First-principles data

At the HSE06 level and multiphonon plus radiative capture, with detailed balance level, Al9Ga27N36:As shows a DLTS peak position of 357 K. According to HSE06 level and multiphonon plus radiative capture, with detailed balance, Al8Ga28N36:Mg has a DLTS peak position of 162 K. At the HSE06 level and multiphonon plus radiative capture, with detailed balance level, Al22Ga9In5N36:C shows a DLTS peak position of 735 K. At the VASP (PBE+U) level, mercury complexed with phosphorus in GaN shows a DLTS peak position of 796 K, a photoluminescence (PL) transition energy of 1.90 eV and a coefficient of radiative electron capture of 0.363 10⁻¹³ cm³/s. At the HSE06 level and multiphonon plus radiative capture, with detailed balance level, Li–O in Al9Ga27N36 shows a DLTS peak position of 457 K. At the HSE06 level and multiphonon plus radiative capture, with detailed balance level, Al16Ga20N36:Ba shows a DLTS peak position of 786 K.